When rock-salt YP (Fm-3m) (r2SCAN structure) is calculated with LAK + Boltzmann transport with a constant mean free path (remark: the same calculation in r2SCAN missed its lab check; its Fermi surface is small, so slight doping could change this greatly), the Hall carrier density at 295 K from the absolute value of the average Hall coefficient is 0.157 ×10²² cm⁻³ and the carrier Hall mobility normalised to a mean free path of 1 nm at 295 K is 2.02 cm²/Vs.

When a neutral He atom interacting with a neutral F atom in vacuum (lowest-energy state found, separate α and β spatial orbitals) is calculated with scalar-relativistic r2SCAN, the net unpaired electron count at an internuclear distance of 0.05 Å is 1, the net unpaired electron count at an internuclear distance of 0.07 Å is 1, the net unpaired electron count at an internuclear distance of 0.1 Å is 1, the net unpaired electron count at an internuclear distance of 0.125 Å is 1, the net unpaired electron count at an internuclear distance of 0.15 Å is 1 and the net unpaired electron count at an internuclear distance of 0.2 Å is 1.

When the reaction Ru(EtCp)2 → C14H17Ru* + H* (by C-H scission; Ru(EtCp)2 = bis(ethylcyclopentadienyl)ruthenium) at a full inhibitor layer of 1-hexyne (bound by BuCCH → C6H9* + ½ H2; 6.1 per nm²), less one molecule per cell, on clean (111) facet of Cu (A = 1.48 nm² per cell) is calculated with r2SCAN+rVV10 (remark: not checked against measurements; the inhibitors move aside, over an unknown barrier), the transition-state energy relative to the separated reactants is 1.66 eV, the transition-state energy relative to the adsorbed state is 2.39 eV, the transition-state destabilization by the inhibitor (positive if raised), inhibited minus uninhibited surface at their respective best sites is 1.70 eV and the reaction energy to the adsorbed products, relative to the separated reactants is 0.89 eV.

When a surface Ti atom (bonded to 5 O, and to F of the adsorbate; 0.7 Å below the adsorbate-free surface's top heavy atom; one of 2 alike) beside reacted MoF6 (split into F5Mo (on O and Ti) and F (on Ti)) on bare, unpassivated (101) surface of the anatase polymorph of TiO2 (surface coverage 0.86 nm⁻²) is calculated with r2SCAN ΔSCF on r2SCAN+rVV10 geometries (remark: its lab check passed, but had no case like this; its calibration, in a metal, may not carry over; other products may be lower; less sure for a transition metal in a compound), the Ti 2p3/2 core ionization energy (relative to the vacuum level of the surface with no adsorbate, calibrated using one experimental peak) is 463.37 eV.

We ran ωB97X-D3(BJ) on gaseous Si(SiH3)2 (name: bis(silyl)silicon) and found that its zero-point energy is 1.362 eV.

When Si2H6(ads) → 2 SiH3(ads) on Mo(110) with 8.0 preadsorbed O atoms per nm² (in-plane cell area 1.12 nm²) is calculated with optB88-vdW//rev-vdW-DF2 (remark: the same calculation in rev-vdW-DF2 missed its lab check on clean surfaces' barriers; the layer rearranges into a higher form than its reference, and a lower one may exist), the energy of the activated complex relative to the reactant in the gas phase is -1.47 eV.

When the reaction W(CH3)2(CH)* → W(CH3)2* + CH* on W(110) is calculated with r2SCAN+rVV10//rev-vdW-DF2 (remark: this method puts whole depositions too far uphill), the ΔE_rxn (species adsorbed separately) is -0.61 eV.

When a Ga atom (bonded to 3 C, and to O of the surface) of intact adsorbed GaMe3 on bare MgO (100) substrate (surface coverage 0.71 nm⁻²) is calculated with HSE06 ΔSCF on r2SCAN+rVV10 geometries (remark: its lab check passed, but had no case like this; its calibration, in a metal, may not carry over), the Ga 2p3/2 core ionization energy (relative to the vacuum level of the surface with no adsorbate, calibrated using one experimental peak) is 1120.90 eV.

When the reaction Si-H + H2S → Si-SH + H2 of one molecule with one Si-H bond in a-SiN:H with 20 at.% H (Si44N62H26 model) (scissile bond 1.47 Å, one site picked for a low-lying TS, Si reaction center bound to 1 H and 3 N, departing H bound to 1 Si) is calculated with r2SCAN+rVV10 (remark: this method missed its lab check on reaction energies; the glass is a bond-switching model), the overall reaction energy from the separated molecule and glass to the reacted glass and gaseous by-product (negative if exothermic) is 0.09 eV.

We ran rev-vdW-DF2 on r2SCAN+rVV10 geometries on the reaction Si-O + H2O → Si-OH + H-O of one molecule with one Si-O bond in amorphous phase of HfSiO4 (site selected as typical, Si–O distance 1.62 Å, first shell of 4 O for the attacked Si and 2 Si for the leaving O, Si–O–Si = 133°) (remark: barely checked against measurements; a learned potential made the glass; probably about 0.2 eV too low, to judge by coupled cluster on molecules; the search is unsure in glasses with a metal) and found that its relative TS energy ΔE_TS (w.r.t. the gas-phase reactant and guest-free glass) is 1.38 eV and its activation energy E_a from the lowest-energy pre-reaction state at the bond is 1.71 eV.

When layered hexagonal AlN (layers constrained to be planar) co-doped with 4.17% Ti on the cation sublattice and 4.17% C on the anion sublattice (0 GPa, Al46Ti2C2N46 quasirandom supercell, single configuration) is calculated with DFT-LDA (remark: not checked against measurements), the cell parameter a is 3.288 Å and the c-axis lattice parameter is 4.121 Å.

We ran LAK on NbRhSi (No. 62) (r2SCAN cell and atomic positions, with c > a > b) and found that its ballistic conductance per unit area across the (111) plane is 0.152 ×10¹⁵ S/m².

When interstitial C near the interface of SiO2 on 4H-SiC(1-100) (0.9 Å into the 4H-SiC from interface 1, bonded to 3 C at charge +2, bonded to 3 C + 1 Si at charge -4) is calculated with hybrid DFT (HSE06) (remark: one site in one model; includes a wider rearrangement of the stack; the defect moves or rebonds away from this site; not converged with the cell's size; an unsure charge correction; this method missed its lab check), the U_eff (q = -1) is -1.45 eV, the U_eff (q = -2) is 1.24 eV and the U_eff (q = -3) is 0.43 eV.

We ran DD-r2SCAN on a vacancy of Ga next to interstitial F in wurtzite GaN (P63mc) (in its lowest form at each charge) (remark: not checked against measurements) and found that its (−1/−2) double acceptor level above the valence band is 2.31 eV, its pressure derivative of the (-1/-2) level position above the valence-band maximum is 6 meV/GPa and its pressure coefficient of the energy separation from the (-1/-2) level up to the CBM is 32 meV/GPa.

When the attack by water, facilitated by aqueous H2PO4⁻, that cleaves the Si–N linkage of a Si(NH2)3-NHSiH3 cluster representing silicon nitride (3 added explicit waters, c(etchant) = 1 mol/L, along the associative path) is calculated with r2SCAN-D4/SMD//B3LYP-D4 (remark: this method missed its lab check; the change with temperature is unreliable; another path, with a much lower barrier, may be taken instead; ωB97M-V's Si-N barriers are far below those from measured etch rates), the log₁₀(k_TST/s⁻¹) per bond (80 °C, [etchant] = 1 M) is 7.1 and the log₁₀(k_TST/s⁻¹) per bond (160 °C, [etchant] = 1 M) is 6.4.

We ran harmonic transition-state theory on rev-vdW-DF2 on *Al(CH3)3F → *Al(CH3)3 + *F on the Al/Ir-terminated IrAl(110) facet (remark: this method missed its lab check on barriers; a bond is so stretched that an adsorbate may be little more than its pieces) and found that its log10 k_b (s⁻¹ per site, unit coverages) at 300 °C is 2.4.

When a Ga atom (with a share of the trapped electrons; neighbours O at 1.84, 1.89 and 1.91 Å; nearest metal In at 2.70 Å; 1.37 Å from the defect) at an O vacancy holding one H (charge -1; as H on metal; the missing O was bonded to 3 Ga; nearest metals Ga at 1.4 Å, In at 2.1 Å, Zn at 2.4 Å, Ga at 3.3 Å and Ga at 3.4 Å) in non-crystalline In–Ga–Zn oxide with [In]:[Ga]:[Zn] = 1:3:2 is calculated with DFT (r2SCAN) (remark: such values missed their lab check; a learned potential made the glass; metals trap two of the electrons, and in HSE06 such forms are almost never as stable as charge +1), the ⁷¹Ga NMR quadrupolar coupling parameter C_Q is 14.4 MHz and the EFG tensor asymmetry is 0.82.

When the reaction N-H* + Ru(EtCp)2 → N-Ru(EtCp)* + EtCpH (Ru(EtCp)2 = bis(ethylcyclopentadienyl)ruthenium) at a full inhibitor layer of acetic acid (bound by AcOH + NH2* → C2H3O2* + NH3; 4.3 per nm²) on a-Si3N4 with an areal density of 4.3 per nm² for NH2 and 4.3 per nm² for NH (1.16 nm² supercell, gas pressure 10 Pa) is calculated with transition-state theory on ωB97M-V//r2SCAN+rVV10 (remark: not checked against measurements; its edge-sharing tetrahedra may be unusually reactive; one patch of a glass that a learned potential made; the slab has a lower form; with estimated vibrations), the Arrhenius-form activation energy for release of the gaseous product from the surface at 250 °C is 0.67 eV and the log10(k_des/s⁻¹) of the gaseous product at 250 °C is 12.0.

We ran HSE06-D3(BJ)//r2SCAN+rVV10 on the reaction Si-H* + MoO2Cl2 → Si-Cl* + MoHO2Cl on H-passivated Si(110) with a single H bonded to every outermost Si atom (A = 1.25 nm² per cell) (remark: r2SCAN+rVV10 missed its lab check on barriers) and found that its transition-state energy relative to the adsorbed state is 1.26 eV and its transition-state energy relative to the separated reactants is 0.76 eV.

When a defect pair of a missing indium atom and a missing oxygen atom in bixbyite indium(III) oxide (No. 206) (q = -1, 6-fold coordinated In site, host In–O bond lengths 2.13–2.23 Å) is calculated with DFT (r2SCAN), the Bader effective charge of an individual O atom at a distance of 3.3 Å from the defect center is -1.28 e, the avg. Bader charge (2 O sites, 3.5 Å from defect center) is -1.27 e, the Bader effective charge of an individual In atom at a distance of 3.5 Å from the defect center is 1.94 e, the Bader effective charge of an individual O atom at a distance of 3.6 Å from the defect center is -1.27 e, the Bader effective charge of an individual In atom at a distance of 3.6 Å from the defect center is 1.93 e and the Bader effective charge of an individual In atom at a distance of 4.0 Å from the defect center is 1.93 e.

When an O atom (bonded to 2 In, 1 Ga and 1 Zn; 3.47 Å from the defect) at interstitial H (charge +1; as a hydroxyl; nearest metals Ga at 2.4 Å, Ga at 2.7 Å, Zn at 2.7 Å, Ga at 2.8 Å and Ga at 3.2 Å) in InGaZnO4 (amorphous) is calculated with DFT (r2SCAN) (remark: not checked against measurements; a learned potential made the glass; includes a lasting rearrangement of the glass; without the cell's charged background, about 0.2 eV higher per unit of positive charge; with the core hole its sign may differ), the O 1s binding energy shift without final-state effects, relative to the O average in the defect-free film is 0.03 eV and the O 1s binding energy shift in the initial-state approximation, relative to the same atom without the defect is 0.32 eV.

When the reaction tBuCOOH → O2CtBu* + H* (by O-H scission; tBuCOOH = pivalic acid) on amorphous HfO2 with 6.7×10¹⁴ OH/cm² (1.19 nm² supercell, gas pressure 10 Pa) is calculated with transition-state theory on ωB97M-V//r2SCAN+rVV10 (remark: r2SCAN+rVV10 missed its lab check on sticking probabilities; a lower path may exist; an unconfirmed saddle; one patch of a glass that a learned potential made; other bonds change too; the product can fall back, so it assumes a further step that takes 1 s; with estimated vibrations), the log10 of the net rate per site in s⁻¹ at 150 °C, ignoring competing reactions is 1.6, the log10 of the net rate per site in s⁻¹ at 250 °C, ignoring competing reactions is 1.2, the log10 of the net rate per site in s⁻¹ at 350 °C, ignoring competing reactions is -0.6 and the log10 of the net rate per site in s⁻¹ at 450 °C, ignoring competing reactions is -2.5.

When a polar orthorhombic Hf0.5Zr0.5O2(111) thin film (space group Pca2_1) with silicon-terminated CoSi2(111) top and bottom electrodes shorted together (t = 6 cation layers, ordered alloy, fluorite CoSi2 strain-matched to the film, abrupt monodomain model, P = 0 for cubic fluorite) is calculated with r2SCAN+rVV10 (remark: not checked against measurements), the minor principal strain imposed on the electrode to fit the film (positive in tension) is -4.9 % and the algebraically larger principal strain of the electrode made commensurate with the film (compression negative) is -2.4 %.

When a suspended (10-10)-oriented film, 0.74 nm in thickness, of vanadium disilicide (No. 180) (11-layer slab, Si-terminated on both sides, outermost Si–Si interlayer spacing 0.64 Å before relaxation, transport along [0001] at 300 K) is calculated with RPBE on rescaled r2SCAN geometries (remark: not checked against measurements), the width-normalized ballistic conductance is 4.11 G₀/nm, the area-normalized ballistic conductance is 0.424 ×10¹⁵ S/m², the ratio of ballistic conductance per cross-sectional area to that of the bulk is 1.03 and the σ/σ_bulk in the constant relaxation time approximation with τ = τ_bulk is 0.641.

We ran HSE06 (partly with r2SCAN force constants) + T-matrix and Boltzmann transport on Mg on Al's site in AlSb (F-43m) (charge -1, no free-carrier scattering) (remark: the same calculation in r2SCAN missed its lab check on dopants that give free carriers; the defect's scattering is probably a little low) and found that its lattice thermal conductivity at room temperature for a defect concentration of 1 × 10¹⁷ cm⁻³ is 68.5 W/(m K), its κ_L at room temperature with 1 × 10¹⁸ defects/cm³ is 67.7 W/(m K), its lattice thermal conductivity at room temperature for a defect concentration of 1 × 10¹⁹ cm⁻³ is 60.9 W/(m K), its κ_ph (T = 300 K, N_def = 1 × 10²⁰ cm⁻³) is 37.3 W/(m K) and its lattice thermal conductivity at room temperature for a defect concentration of 1 × 10²¹ cm⁻³ is 14.8 W/(m K).

We ran DFT (PBEsol) on germanium replacing copper in θ-copper dialuminide (No. 140) (remark: not checked against measurements) and found that its formation energy change ΔE_form for a -1.5% hydrostatic change in cell volume is 84 meV, its formation energy change ΔE_form for a +1.5% hydrostatic change in cell volume is -82 meV, its formation energy shift under -2% in-plane biaxial strain on (001) is 120 meV, its formation energy shift under +2% in-plane biaxial strain on (001) is -49 meV, its change in defect formation energy at -1% strain under uniaxial stress along [100] is 15 meV and its change in defect formation energy at +1% strain under uniaxial stress along [100] is -4 meV.

We ran PBE0-D3(BJ)//ωB97X-D3(BJ) on the gas-phase ion-pair formation e⁻ + TiF3(OH) → TiF2(OH)⁺ + F⁻ + e⁻ (remark: not checked against measurements) and found that its 0 K thermochemical limit for the reaction is 11.00 eV.

When an O atom (in O2; bonded to O, and to Si of the surface) of reacted O2 (turned into CH3O2 (with CH3 from the slab, on Si)) on am-SiO2 with a surface concentration of 4.1 Si-CH3 moieties per nm² (surface coverage 0.69 nm⁻²) is calculated with PBEsol ΔSCF on r2SCAN+rVV10 geometries (remark: not checked against measurements; one small patch, and a learned potential made the glass; other products may be lower), the O 1s binding energy shift relative to O bonded to 2 H in gas-phase H2O is -1.58 eV.

When SiHOCH3 adsorbed on the (10-12) facet of TaSi2 with Si as the terminating layer is calculated with optB88-vdW//rev-vdW-DF2 (remark: the same calculation in rev-vdW-DF2 missed its lab check; the surface itself rearranges), the formation energy (gas-phase reference states: CH4, H2O, SiH4, H2) is -0.58 eV.

When a Pca2_1 ZrO2 (111) slab in vacuum (2 cation layers) (without surface passivation, polar axis along [001]) is calculated with r2SCAN+rVV10 (remark: not checked against measurements; includes the effect of the field from its faces' net charge), the surface excess energy per unit area relative to the parent crystal, averaged over both sides is 1.452 J/m^2 and the ΔE_tot w.r.t. the bulk P21/c phase is 1071.8 meV per cation.

We ran B3LYP-D4/C-PCM with no outer waters on [Ru(OH)4(H2O)2](aq) (S = 1 state in an octahedral environment) and found that its highest harmonic frequency is 3803 cm-1.

When the reaction O-H* + HfCl4 → O-HfCl3* + HCl at a full inhibitor layer of bis(dimethylamino)dimethylsilane (bound by SiMe2(NMe2)2 + H* → SiC4H12N* + C2H7N; 3.1 per nm²), less one molecule per cell, on amorphous Ta2O5 with 4.7×10¹⁴ OH/cm² (A = 1.27 nm² per cell) is calculated with r2SCAN+rVV10 (remark: not checked against measurements; one patch of a glass that a learned potential made; other bonds change too; the slab has a lower form), the transition-state energy relative to the separated reactants is -0.32 eV, the transition-state destabilization by the inhibitor (positive if raised), inhibited minus uninhibited surface at their respective best sites is 1.05 eV and the reaction energy from the separated reactants to the separated products is -0.20 eV.